Within HSE, a Ge dangling bond (backed by two Ge and one O) with B in place of the Ge near the interface of HfO2 on Ge(001) (0.3 Å into the Ge from interface 2, the lower (001) face of Ge against HfO2) (remark: one site in one model; this method missed its lab check) is found to have an isotropic hyperfine coupling constant A_iso of the 11B nucleus with the most spin density, charge state -1 of 294.5 MHz.